Calculated properties

a shorted capacitor of polar (Pca21) HfO2 (001) between W(110) electrodes, 8 cation planes thick, bcc W strained to fit the film, abrupt single-domain model, polarization counted from cubic fluorite, with 1/2 O added for each outermost cation at its top interface, polarized toward the top interface, at the interface that the polarization points away from by r²SCAN+rVV10 (remark: not checked against measurements) → areal density of contacts from the film's O to the electrode's W 19.1 per nm², shortest length of contacts from the film's O to the electrode's W 2.06 Å, mean length of contacts from the film's O to the electrode's W 2.18 Å, areal density of contacts from the film's Hf to the electrode's W 29.3 per nm², shortest length of contacts from the film's Hf to the electrode's W 2.93 Å, mean length of contacts from the film's Hf to the electrode's W 3.46 Å